DFT results

## TiSi2 in contact with ZnO(0001)
r²SCAN with HSE06 band edges results
remark: this method failed its lab check
barrier height Φ_Bn: -0.72 eV
barrier height Φ_Bp: 3.22 eV

## Pt2Si in contact with Si(100), with segregated Ge
r²SCAN with HSE06 band edges results
remark: this method failed its lab check
barrier height Φ_Bn: 0.58 eV
barrier height Φ_Bp: 0.53 eV

## cubic LaB6(111) on an orthorhombic Na3NpO6H2(010) substrate
r²SCAN+rVV10 with HSE06 band edges results
remark: this method failed a lab check: a barrier's change between two metals on one substrate
barrier height Φ_Bn: 0.84 eV
barrier height Φ_Bp: 1.97 eV

## Sb(0001) on Mg-ended KMgF3(001) (cubic perovskite structure)
r²SCAN+rVV10 with HSE06 band edges results
barrier height Φ_Bn: 5.33 eV

## orthorhombic Cu2SnTe3(121) on a monoclinic Ta2O5(100) substrate
r²SCAN+rVV10 with HSE06 band edges results
remark: this method failed a lab check: a barrier's change between two metals on one substrate
barrier height Φ_Bn: 0.29 eV
barrier height Φ_Bp: 4.40 eV

## amorphous AlSmO3 on InAs
r²SCAN with hybrid band edges results
remark: a learned potential made the glass; this method failed its lab check; 4f levels left out
electron barrier height: 3.504 eV
hole barrier height: 2.487 eV

## Ti2AlC on AlGaN2(000-1)
r²SCAN with HSE06 band edges results
remark: this method failed its lab check
barrier height Φ_Bn: -0.02 eV
barrier height Φ_Bp: 4.20 eV

## orthorhombic CuTe(001) on an orthorhombic SiSe2(100) substrate
r²SCAN+rVV10 with HSE06 band edges results
remark: this method failed a lab check: a barrier's change between two metals on one substrate
barrier height Φ_Bn: 1.04 eV
barrier height Φ_Bp: 1.62 eV

## Ge_Si at the TiN(111)/Si(111) interface, at a coverage of 1.95 × 10¹⁴ atoms cm⁻²
DFT-r2SCAN results
remark: an idealized interface; this method failed its lab check
electron injection barrier at the contact: 0.12 eV
Schottky barrier height for holes: 0.66 eV

## monolayer MoS2 contacted by AuIn2(111)
r²SCAN+rVV10 with HSE06 band edges results
remark: this method failed a lab check: a barrier's change between two contacts, against spectra
barrier height Φ_Bn: 0.412 eV
barrier height Φ_Bp: 1.666 eV

## body-centered tetragonal In(101) on a monoclinic NiPS3(001) substrate
r²SCAN+rVV10 with HSE06 band edges results
remark: this method failed a lab check: a barrier's change between two metals on one substrate
barrier height Φ_Bn: 0.96 eV
barrier height Φ_Bp: 2.04 eV

## monoclinic TaAs2(100) on an α-SrUO4(01-12) substrate
r²SCAN+rVV10 with HSE06 band edges results
remark: this method failed a lab check: a barrier's change between two metals on one substrate
barrier height Φ_Bn: 0.53 eV
barrier height Φ_Bp: 2.83 eV

## Ge0.5Ta0.5O1.37N0.59 on 4H-SiC
r²SCAN with hybrid band edges results
remark: a learned potential made the glass; this method failed a lab check: barrier for electrons
electron barrier height: 0.197 eV

## amorphous Al0.6Si0.4O1.03N0.44 on InP
r²SCAN with hybrid band edges results
remark: a learned potential made the glass; this method failed its lab check
electron barrier height: 3.11 eV
hole barrier height: 1.859 eV

## Ta in contact with InAlP2(110)
r²SCAN with HSE06 band edges results
remark: this method failed a lab check: a barrier's change between two contacts on one III–V crystal; this method failed a lab check: a barrier's change between two nitrides or other such compounds on Si or Ge
barrier height Φ_Bn: 1.09 eV
barrier height Φ_Bp: 1.14 eV

## hexagonal Zr(10-11) on a monoclinic Y2SiO5(11-1) substrate
r²SCAN+rVV10 with HSE06 band edges results
remark: this method failed a lab check: a barrier's change between two metals on one substrate
barrier height Φ_Bn: 1.46 eV
barrier height Φ_Bp: 5.10 eV

## V3Si on Ge(110)
r²SCAN with HSE06 band edges results
barrier height Φ_Bn: 0.56 eV
barrier height Φ_Bp: 0.09 eV

## V3Rh in contact with GaN(0001)
r²SCAN with HSE06 band edges results
remark: this method failed its lab check
barrier height Φ_Bn: 0.09 eV
barrier height Φ_Bp: 3.07 eV

## TiNi in contact with 3C-SiC(110)
r²SCAN with HSE06 band edges results
remark: this method failed its lab check
barrier height Φ_Bn: 0.48 eV
barrier height Φ_Bp: 1.74 eV

## MAX-phase Ti2AlN(0001) on a M-LiTa3O8(110) substrate
r²SCAN+rVV10 with HSE06 band edges results
remark: this method failed a lab check: a barrier's change between two metals on one substrate
barrier height Φ_Bn: 0.41 eV
barrier height Φ_Bp: 4.50 eV

## EuSi2 on Si(001)
r²SCAN with HSE06 band edges results
remark: this method failed its lab check
barrier height Φ_Bn: 0.50 eV
barrier height Φ_Bp: 0.61 eV

## ScAg in contact with AlN(10-10)
r²SCAN with HSE06 band edges results
remark: this method failed its lab check
barrier height Φ_Bn: 2.63 eV
barrier height Φ_Bp: 2.98 eV

## orthorhombic Cu3Sn(001) on a tetragonal Sr2TiO4(110) substrate
r²SCAN+rVV10 with HSE06 band edges results
remark: this method failed a lab check: a barrier's change between two metals on one substrate
barrier height Φ_Bn: 0.64 eV
barrier height Φ_Bp: 2.89 eV

## Fm-3m Ir(110) on P42/mnm SnO2(100)
r²SCAN+rVV10 with HSE06 band edges results
remark: this method failed a lab check: a barrier's change between two metals on one substrate
barrier height Φ_Bn: 0.36 eV
barrier height Φ_Bp: 2.50 eV

## cubic ZrB12(100) on a 4H SiC(11-20) substrate
r²SCAN+rVV10 with HSE06 band edges results
remark: this method failed a lab check: a barrier's change between two metals on one substrate
barrier height Φ_Bn: 1.60 eV
barrier height Φ_Bp: 1.55 eV

## Al(001) bonded to β-YF3-type YF3(010)
r²SCAN+rVV10 with HSE06 band edges results
barrier height Φ_Bn: 3.26 eV

## amorphous Lu0.7Hf0.3O1.65 on 4H-SiC
r²SCAN with hybrid band edges results
remark: a learned potential made the glass; this method failed a lab check: barrier for electrons
electron barrier height: 0.486 eV

## tetragonal WSi2(110) on a cubic K2PdCl6(111) substrate
r²SCAN+rVV10 with HSE06 band edges results
remark: this method failed a lab check: a barrier's change between two metals on one substrate
barrier height Φ_Bn: 0.54 eV
barrier height Φ_Bp: 1.60 eV

## Pd(001) on YF3(001) (β-YF3 structure)
r²SCAN+rVV10 with HSE06 band edges results
barrier height Φ_Bn: 5.00 eV

## trigonal TiTe2(0001) on a hexagonal GaN(0001)A substrate
r²SCAN+rVV10 with HSE06 band edges results
remark: this method failed a lab check: a barrier's change between two metals on one substrate
barrier height Φ_Bn: 0.32 eV
barrier height Φ_Bp: 2.88 eV

## Eu on InP(001)
r²SCAN with HSE06 band edges results
remark: this method failed a lab check: a barrier's change between two contacts on one III–V crystal; this method failed a lab check: a barrier's change between two nitrides or other such compounds on Si or Ge
barrier height Φ_Bn: -0.05 eV
barrier height Φ_Bp: 1.39 eV

## Sc0.6B0.4O1.5 on 4H-SiC
r²SCAN with hybrid band edges results
remark: a learned potential made the glass; this method failed a lab check: barrier for electrons
electron barrier height: 1.284 eV